Computed values

1. FeTi2O5 in Cmcm: r2SCANh E$_g$ (r2SCANh) 1.35 eV, ΔE$_g$ (smallest vertical gap minus band gap, r²SCANh) 0.05 eV
2. orthorhombic Fe3 Mn1 O5 in Cmcm: r2SCANh E$_g$ (r2SCANh) 1.17 eV, ΔE$_g$ (smallest vertical gap minus band gap, r²SCANh) 0.00 eV
3. ZrVO4 in P2/c: r2SCANh E$_g$ (r2SCANh) 2.16 eV, ΔE$_g$ (smallest vertical gap minus band gap, r²SCANh) 0.07 eV
4. monoclinic Li4 Ni3 O16 Sb2 V3 in Cm: r2SCANh E$_g$ (r2SCANh) 0.89 eV, ΔE$_g$ (smallest vertical gap minus band gap, r²SCANh) 0.65 eV
5. monoclinic Cs7 F15 Ni4 in P2$_1$/c: r2SCANh E$_g$ (r2SCANh) 5.25 eV, ΔE$_g$ (smallest vertical gap minus band gap, r²SCANh) 0.00 eV
6. pyrochlore Lu$_2$V$_2$O$_7$ in Fd-3m: r2SCANh E$_g$ (r2SCANh) 1.28 eV, ΔE$_g$ (smallest vertical gap minus band gap, r²SCANh) 0.33 eV